DFT results

| Crystal | Space group | Case | Theory | Remark | Result |
|---|---|---|---|---|---|
| baddeleyite (zirconia) | - | nearest-neighbor F_O–Y_Zr pair, in its lowest form at each charge | HSEsol | not checked against measurements | ΔV_rel (q = -1, E_F = E_V) 10.2 Å^3; relaxation volume ΔV_rel of the -1 charge state, Fermi energy at the conduction band edge 9.1 Å^3 |
| MgO | Fm-3m | Ti on Mg's site, net spin 1 μB at charge +1 and 2 μB at charge 0 | HISS | - | mass-weighted structural difference ΔQ = (Σ m_i ΔR_i²)^½ between charge states +1 and 0 1.16 amu^½ Å; largest shift in atomic position between the relaxed +1 and 0 charge states 0.13 Å |
| a-In–Ga–Zn–O with cation ratio In:Ga:Zn = 1:4:1 | - | O atom (bonded to 1 In, 1 Ga and 1 Zn; 3.66 Å from the defect) at an O vacancy holding one H (charge +1; as H on metal; the missing O was bonded to 1 In, 1 Ga and 1 Zn; nearest metals Ga at 1.9 Å, In at 2.1 Å, Zn at 2.2 Å, Ga at 3.5 Å and Zn at 3.6 Å) | DFT (r2SCAN) | such values missed their lab check; a learned potential made the glass | ¹⁷O quadrupole coupling constant (C_Q) 4.65 MHz; quadrupole asymmetry parameter η 0.50 |
| short-circuited Pt(111)/Hf0.5Zr0.5O2(111)/Pt(111) capacitor with the film in the ferroelectric Pca2_1 phase | - | 6 cation planes thick, ordered alloy, fcc Pt strained to fit the film, abrupt single-domain model, polarization counted from cubic fluorite, with 1/2 N added for each outermost cation at its top interface, polarized away from the top interface | r²SCAN+rVV10 | not checked against measurements; an electrode reconstructed; an electrode reconstructed in the reference capacitor; includes any change in the interface's reconstruction | formation energy with respect to the stoichiometric interface and N2 at 0 K, without corrections 1.05 eV per N added |
| the reaction SiBr2CH3* → SiBrCH3* + Br* on Mo(110) | - | - | rev-vdW-DF2 | not checked against measurements | Δ_rE for separately adsorbed species -1.98 eV |
| amorphous-phase InGaZnO4 | - | reaction Zn-O + H2S → Zn-SH + H-O of one molecule with one Zn-O bond, at the bond with the lowest transition state found | rev-vdW-DF2 on r²SCAN+rVV10 geometries | barely checked against measurements; a learned potential made the glass; probably about 0.2 eV too low, to judge by coupled cluster on molecules; the search is unsure in glasses with a metal; the molecule may have easier ways to react; the attacked bond doesn't fully break; includes the molecule's move from another atom, where it may react more easily | barrier to reaction from the molecule's energetically most favourable state beside the bond 0.17 eV |
| θ-Al2O3 | C2/m | Ga on Al's site next to Si on Al's site, charge +1, C1 symmetry, atom: the defect's Si, with 4 O as neighbours | RPBE at r²SCAN's lattice | - | highest single-atom vibrational wavenumber with all other atoms frozen 666 1/cm |
| amorphous-phase Hf2Si2O5N2 | - | reaction Si-O + NH3 → Si-NH2 + H-O of one molecule with one Si-O bond, at one 1.61 Å bond picked for a low transition state, with the attacked Si bonded to 3 O and 1 N, and the leaving O to 1 Si and 1 Hf at an angle of 166° to the bond | PBE0-D3(BJ) on r²SCAN+rVV10 geometries | barely checked against measurements; a learned potential made the glass; other bonds change too; probably about 0.2 eV too low, to judge by coupled cluster on molecules; the search is unsure in glasses with a metal; the highest of 2 saddles; the attacked bond doesn't fully break; a higher saddle may lie on the way | barrier height ΔE‡ relative to the infinitely separated molecule and glass 0.51 eV |
| dissociation of adsorbed Ti(CH3CH(CH3)O)4 into adsorbed Ti(CH3CH(CH3)O)3 and adsorbed CH3CH(CH3)O on Ti5Si3(0001) with Si/Ti termination | - | - | rev-vdW-DF2 | the program warned about an electronic state | breaking Ti-O bond distance at the TS 2.50 Å; abs(ν_imag) at the TS, rigid slab 104 1/cm; total net Bader charge of the adsorbed species in the TS geometry -0.84 e; ZPVE correction to the forward barrier height -0.06 eV |
| bare Ni(111) | - | ordered monolayer of the alkyne C14H26 (R-C≡CH → RCC* + ½ H2, R = dodecyl), 3.85 molecules per nm², 1 per cell | BEEF-vdW on rev-vdW-DF2 geometries | not checked against measurements; uncertain by about 0.2 μB | ΔM_spin of the FM slab upon adsorption -1.2 μB per molecule |
| SiH3N(CH3)2* → N(CH3)2* + SiH3* over CoSi(100) terminated by Co and Si, CO precoverage 3.4 nm⁻² | - | 1.17 nm² cell | RPBE//rev-vdW-DF2 | an adsorbed state may be short-lived; it may split as it lands; only an estimate, as no saddle converged | transition-state energy relative to the adsorbed reactant 1.15 eV |
| conversion of adsorbed CH3CCH and adsorbed oxygen into adsorbed CH2CCH and adsorbed OH on Ir(100) | - | - | RPBE//rev-vdW-DF2 | not checked against measurements | Δ_rE for separately adsorbed species -0.06 eV |
| an extra Mo atom in amorphous Al2SiO5 | - | charge +2, mean over cells | HSE06 on r²SCAN geometries | not checked against measurements; a learned potential made the glass; a lower path may be missing | migration barrier over 10 Å from the lowest-energy site 2.55 eV |
| bare cubic TaN(100), distorted | - | reaction HfCl3* → HfCl2* + Cl* (further dissociation; following HfCl4 → HfCl3* + Cl*; the grafted Hf is bonded to one N of the surface), 1.54 nm² cell | transition-state theory on RPBE//r²SCAN+rVV10 | not checked against measurements; its electronic state is in doubt; the ideal slab's distortion is peculiar to this cell | log10 of the rate constant in s⁻¹ at 100 °C 4.9; log10 of the rate constant in s⁻¹ at 200 °C 6.5; log10 of the rate constant in s⁻¹ at 300 °C 7.6; log10 of the rate constant in s⁻¹ at 400 °C 8.3 |
| β-Si3N4 | P63/m | C on Si's site next to Ti on Si's site, net spin 0 μB at charge -2 and 1 μB at charge -3, in a metastable form at charge -3 | HISS + one-dimensional multiphonon theory with HSE06 coupling | the spin is unsure; the repulsion is overstated; such values missed their lab check badly, and real capture can be far faster | electron capture cross-section σ_n at 300 K via direct multiphonon emission, defect charge q = -2 before capture 3.5e-21 cm² |
| cubic gallium antimonide | - | nearest-neighbor Si_Sb–Vac_Sb pair, charge 0 | DFT (r2SCAN) | - | Bader charge of one Ga atom 6.4 Å from the defect center 0.30 e; Bader charge of one Sb atom 6.4 Å from the defect center -0.31 e; Bader charge of one Sb atom 6.5 Å from the defect center -0.32 e |
| hexagonal lanthanum oxide | - | nearest-neighbor Y_La–Zr_La pair, charge -1, atom: O with 1 Zr at 2.16 Å, 1 Y at 2.21 Å and 2 La at 2.42 Å, 2.2 Å from the defect | PBEsol ΔSCF on r²SCAN geometries | such values missed their lab check | O 1s XPS chemical shift vs. the equivalent site in the defect-free crystal 0.00 eV; O 1s core-level shift with respect to the site-averaged pristine bulk value 0.13 eV |
| cubic Mo3Si (trimolybdenum silicide) | Pm-3n | sulfur trapped by the molybdenum vacancy, S next to 6 Mo and 3 Si | DFT (r2SCAN) | - | nearest S–Mo separation 2.37 Å; nearest S–Si separation 2.39 Å; distance from S to the nearest ideal Mo lattice site (vacant) 0.69 Å |
| bare (001) surface of monoclinic HfO2 | - | C atom (bonded to H and 2 C, and to Hf of the surface; one of 2 alike) of intact adsorbed Ru(EtCp)2, coverage 0.95 per nm² | PBEsol ΔSCF on r²SCAN+rVV10 geometries | its lab check passed, but had no case like this; the surface is metastable, as it has a lower form; partly dissociated, with a bond stretched by over 18%; a bond of the surface opens | C 1s binding energy (referenced to the vacuum level of the adsorbate-free surface, calibrated to one measured line) 289.84 eV |
| bare Ru(0001) | - | ordered monolayer of the thiol C6H5F9S (R-SH → RS* + ½ H2, R = 1H,1H,2H,2H-perfluorohexyl) | r²SCAN+rVV10 on rev-vdW-DF2 geometries | this kind of calculation missed its lab check | most favourable monolayer density in terms of energy per molecule (of 2.27, 2.65 and 3.17) 2.65 molecules/nm² |
| hexagonal ZrB2 (zirconium diboride) | P6/mmm | point defect O_i, under 1 bar of O2, if no compound forms | DFT (r2SCAN) | not checked against measurements | log10 of the equilibrium concentration of dissolved O in atoms per host atom at 100 °C -22.7; log10 of the equilibrium concentration of dissolved O in atoms per host atom at 400 °C -14.7; log10 of the equilibrium concentration of dissolved O in atoms per host atom at 800 °C -10.9 |
| gallium zinc oxide (amorphous, 1 Ga per 2 Zn) | - | O atom (neighbours Zn at 1.86 Å (which has 3 O), Zn at 1.95 Å (4 O), Zn at 1.96 Å (4 O), Zn at 2.08 Å (4 O)), defect-free, quenched sample 6 | DFT (r2SCAN) | not checked against measurements; a learned potential made the glass | O 1s binding energy shift without final-state effects, relative to the O average in the defect-free film -0.13 eV |
| a-In–Ga–Zn–O with cation ratio In:Ga:Zn = 5:1:3 | - | Zn atom (neighbours O at 1.97, 2.04, 2.07 and 2.16 Å; H at 1.73 Å; nearest metal In at 2.99 Å; 1.52 Å from the defect) at an O vacancy holding one H (charge -1; as H on metal; the missing O was bonded to 1 In, 1 Ga and 1 Zn; nearest metals Zn at 1.5 Å, In at 2.1 Å, Ga at 2.5 Å, Zn at 3.3 Å and Zn at 3.4 Å) | HSE06 ΔSCF on r²SCAN geometries | not checked against measurements; a learned potential made the glass; it may ionize in a larger cell; metals trap two of the electrons, and in HSE06 such forms are almost never as stable as charge +1; without the cell's charged background, about 0.2 eV higher per unit of positive charge | zinc 2p core-level binding energy minus its mean value in the film without defects -0.55 eV |
| outward diffusion of O at the Si/Ti-terminated TiSi(210) surface | - | axes b < c < a, the most weakly bound atom of an adsorbed layer of 5.1 O atoms/nm² (5 per cell), with the others left on the surface, from its most stable site 2.15 to 4.3 Å deep to that up to 2.15 Å deep | r²SCAN+rVV10 on rescaled rev-vdW-DF2 geometries | not checked against measurements; not the effective barrier, as the route passes a lower minimum that would trap the atom | transition-state energy relative to the initial state, excluding zero-point energy 0.65 eV |
| outward diffusion of B on Si-terminated RhSi (011) (MnP type) | - | axes b < a < c, 1.3 B atoms/nm², from its most stable site 2.15 to 4.3 Å deep to that up to 2.15 Å deep | RPBE + harmonic transition-state theory on rescaled rev-vdW-DF2 geometries and vibrations | not checked against measurements | common logarithm of the first-order rate constant (s⁻¹) at 200 °C 1.4; common logarithm of the first-order rate constant (s⁻¹) at 300 °C 3.4; common logarithm of the first-order rate constant (s⁻¹) at 400 °C 4.8 |
| rutile tin dioxide | - | point defect Sb_Sn, in its lowest form at each charge | hybrid DFT (HSE06) | not checked against measurements | ΔV_rel (q = +1, E_F = E_V) -2.9 Å^3; relaxation volume ΔV_rel of the +1 charge state, Fermi energy at the conduction band edge 5.9 Å^3; biaxial strain coefficient of the formation energy ((001) plane, tensile strain positive) in charge state +1, Fermi energy at the valence-band maximum 45 meV/%; strain derivative of the defect formation energy under uniaxial tension along [100], charge state +1, Fermi level at the VBM 9 meV/% |
| amorphous-phase Zr2Al2O7 | - | one triplet O2 molecule, at one cell's lowest site, centred 2.56 Å from the nearest atom of the undisturbed glass, closest contact O to Al 2.24 Å | r²SCAN on r²SCAN+rVV10 geometries | not checked against measurements; a learned potential made the glass; the search can miss sites where the gas takes an electron or reacts | dissolution energy (referenced to the free gas, negative if favorable) 1.09 eV |
| Co substituting for Al at the Σ9 (221)[1-10] symmetric tilt grain boundary in CsCl-type RuAl | - | most stable site, one solute atom per 0.80 nm² | DFT (r2SCAN) | - | shortest Co–Ru interatomic distance involving the solute 2.34 Å; shortest Co–Al interatomic distance involving the solute 2.72 Å; Q_Bader(Co solute) -0.06 e; m_Hirshfeld of the Co solute 1.90 Bohr magnetons; site volume of the Co solute from Voronoi tessellation 12.4 Å^3 |
| monolayer of WSe2 | - | one impact of a neutral 25 eV Xe atom, incident along the normal, on a line that passes 0.51 Å from Se at the top and 1.48 Å from W 1.7 Å below the top, slab at 0 K | RPBE on r²SCAN geometries | not checked against measurements; one trajectory, not a mean | total-energy difference, final state (relaxed slab, departed species at rest) minus initial state (undisturbed slab, free projectile) 6.35 eV |
| Al | Fm-3m | Cu-S pair (Cu on Al's site and S off-centre on a vacant Al site), 108-site supercell, 2.34 Å apart, on lattice sites 2.82 Å apart, sharing no host neighbours, S beside 4 Al | PBEsol on rescaled r²SCAN geometries | the same calculation in r2SCAN missed its lab check on indium's pairs in Cu and Ag; may include binding to the vacancy beside S; may not be converged with the k-mesh | binding energy E_b (positive values indicate an attractive interaction) 0.088 eV |
| gas-phase protolysis Ir(acac)(cod) + H2O2 → Ir(OOH)(cod) + Hacac | - | Hacac: acetylacetone (enol), acac: acetylacetonate, cod: 1,5-cyclooctadiene | ωB97X-D3(BJ) | a species has a lower, rearranged form; a species is a high-lying singlet, not what would really form | length of the newly formed Ir–O bond in the first product 1.98 Å; Mayer's bond order for the new iridium-oxygen bond in the first-listed product 0.90; Hirshfeld atomic charge of iridium in product 1 0.21 e |
| the intermediate in the aqueous oxidation of the Si-C bond of Si(OSiH3)(OH)2-CH3 (a cluster model of a low-k organosilicate) by H2SO5 | - | 3 further explicit waters, etchant at 1 mol/L, its parts already together, multistep oxidation; at this point: adduct | ωB97M-V/SMD//B3LYP-D4 | - | Si–C(leaving group) Wiberg bond index 0.79; IAO partial charge of the central Si 1.78 e; net atomic charge of the leaving C from IAO population analysis -0.92 e |